Relaxed structures from a DFT study of the etch step (*C)3CH + O(g) → (*C)3C• + OH(g) (O• taking H) on diamond(111), with one H on each top C atom

They can include metastable forms and reference structures, such as a clean host or a free molecule. Learned potentials proposed many of the starting structures, and made any amorphous part.

A slab (C96H32O, net moment 1.4 μB), relaxed in r2SCAN+rVV10 with the first 48 atoms held:
129
Lattice="10.0616 0 0 -5.0308 8.7136 0 0 0 22.5" pbc="T T F"
H 1.258 0.726 6
H 3.773 0.726 6
H 6.288 0.726 6
H 8.804 0.726 6
H 0 2.905 6
H 2.515 2.905 6
H 5.031 2.905 6
H 7.546 2.905 6
H -1.258 5.083 6
H 1.258 5.083 6
H 3.773 5.083 6
H 6.288 5.083 6
H -2.515 7.261 6
H 0 7.261 6
H 2.515 7.261 6
H 5.031 7.261 6
C 1.258 0.726 7.101
C 3.773 0.726 7.101
C 6.288 0.726 7.101
C 8.804 0.726 7.101
C 0 2.905 7.101
C 2.515 2.905 7.101
C 5.031 2.905 7.101
C 7.546 2.905 7.101
C -1.258 5.083 7.101
C 1.258 5.083 7.101
C 3.773 5.083 7.101
C 6.288 5.083 7.101
C -2.515 7.261 7.101
C 0 7.261 7.101
C 2.515 7.261 7.101
C 5.031 7.261 7.101
C 0 0 7.615
C 2.515 0 7.615
C 5.031 0 7.615
C 7.546 0 7.615
C -1.258 2.178 7.615
C 1.258 2.178 7.615
C 3.773 2.178 7.615
C 6.288 2.178 7.615
C -2.515 4.357 7.615
C 0 4.357 7.615
C 2.515 4.357 7.615
C 5.031 4.357 7.615
C -3.773 6.535 7.615
C -1.258 6.535 7.615
C 1.258 6.535 7.615
C 3.773 6.535 7.615
C 0.001 -0.001 9.154
C 2.516 -0.001 9.154
C 5.032 -0.001 9.154
C 7.547 -0.001 9.154
C -1.257 2.178 9.154
C 1.259 2.178 9.154
C 3.774 2.178 9.154
C 6.289 2.178 9.154
C -2.514 4.356 9.154
C 0.001 4.356 9.154
C 2.516 4.356 9.154
C 5.032 4.356 9.154
C -3.772 6.535 9.154
C -1.257 6.535 9.154
C 1.259 6.535 9.153
C 3.774 6.535 9.154
C -0.002 1.453 9.669
C 2.514 1.453 9.669
C 5.029 1.453 9.669
C 7.545 1.453 9.669
C -1.259 3.632 9.669
C 1.256 3.632 9.668
C 3.771 3.632 9.669
C 6.287 3.632 9.669
C -2.517 5.81 9.669
C -0.002 5.81 9.668
C 2.514 5.81 9.668
C 5.029 5.81 9.669
C -3.775 7.988 9.669
C -1.259 7.988 9.669
C 1.256 7.988 9.669
C 3.772 7.988 9.669
C -0.001 1.453 11.215
C 2.515 1.453 11.215
C 5.031 1.452 11.215
C 7.546 1.452 11.215
C -1.258 3.632 11.215
C 1.257 3.632 11.214
C 3.772 3.631 11.215
C 6.288 3.631 11.215
C -2.515 5.809 11.215
C 0 5.809 11.212
C 2.514 5.81 11.214
C 5.03 5.809 11.215
C -3.773 7.987 11.215
C -1.257 7.987 11.215
C 1.258 7.987 11.214
C 3.772 7.987 11.215
C 1.256 0.727 11.703
C 3.771 0.727 11.704
C 6.287 0.726 11.704
C 8.802 0.727 11.704
C -0.002 2.906 11.704
C 2.513 2.906 11.704
C 5.029 2.906 11.703
C 7.545 2.906 11.704
C -1.258 5.085 11.706
C 1.256 5.085 11.7
C 3.77 5.085 11.704
C 6.287 5.084 11.704
C -2.517 7.262 11.704
C -0.001 7.262 11.703
C 2.513 7.262 11.706
C 5.029 7.263 11.704
H 1.256 0.727 12.806
H 3.771 0.727 12.806
H 6.287 0.721 12.806
H 8.801 0.726 12.806
H -0.001 2.91 12.806
H 2.512 2.909 12.806
H 5.029 2.906 12.806
H 7.545 2.906 12.806
H -1.246 5.091 12.807
H 1.251 5.093 12.806
H 3.765 5.087 12.806
H 6.288 5.084 12.806
H -2.513 7.261 12.807
H 0.006 7.251 12.807
H 2.502 7.254 12.807
H 5.027 7.262 12.806
O 0.82 6.166 14.466
